Calculated properties

rhombohedral Co2Cu3Mo3 (R32), constrained to the Mo3Ir2Cu3 lattice by DFT-r2SCAN -> mean distance to the nearest neighbour 2.534 Å, mean distance from the Co site to its 12 nearest neighbours 2.734 Å
monoclinic Ag2Al5Cu2Ni (Cm) by PET-OMat-S (machine-learned potential) -> volume 15.2 Å³/atom
trigonal Pd2RuSi5Ti (P3m1) by r2SCAN-L -> calculated band gap 0.00 eV
orthorhombic AlCo2Fe4Hf4In3Rh2 (Fmm2) by DFT-r2SCAN -> density 11.37 g/cm³, mean distance to the nearest neighbour 2.635 Å, lattice constant a 8.752 Å, lattice constant b 8.781 Å, lattice constant c 12.41 Å, mean distance from the Co site to its 14 nearest neighbours 2.854 Å
tetragonal Al4CrFe5 (P4/mmm), ε_[001] = +2.25%, uniaxial by PBEsol+DMFT -> largest lasting moment of a d shell in the paramagnet 0.601 μB, largest instantaneous moment of a d shell 2.010 μB, mass enhancement of the quasiparticles 1.674
cubic CuPt (P213) by PET-OMat-S (machine-learned potential) -> elastic constant C11 81.67 GPa, elastic constant C12 226.3 GPa, elastic constant C44 -11.06 GPa
CS14 (R-3m), at 0.5 GPa by r2SCAN+D3(BJ) -> hole mass (harmonic mean over directions) 2.459 m_e
rhombohedral Co4Ga3Ge (R-3m) by PBEsol+DMFT -> largest lasting moment of a d shell in the paramagnet 0.322 μB, largest instantaneous moment of a d shell 1.377 μB, mass enhancement of the quasiparticles 1.616